Computed values

SbAs3Te3 (No. 8)
functional: optB88-vdW
remark: doubtful: it includes the strain energy of another functional's geometry
ΔE_mix vs. R-3m Sb4Te3 and R-3m As4Te3: 3.169 meV per atom